Calculated properties

compound  system  functional  remark  energy barrier relative to the adsorbed reactants [eV]  TS energy relative to isolated reactants [eV]  ΔE‡_rev (adsorbed products → TS) [eV]
α-cristobalite SiO₂(101) surface with 4.9 single silanol groups/nm²  reaction O-WF5* + iPrOH → O-WF4(OiPr)* + HF (co-reactant's ligand exchange; following O-H* + WF6 → O-WF5* + HF; the grafted W is bonded to one O of the surface), slab area 1.63 nm² per cell  r²SCAN+rVV10  this method missed its lab check on barriers  0.93  -0.02  0.63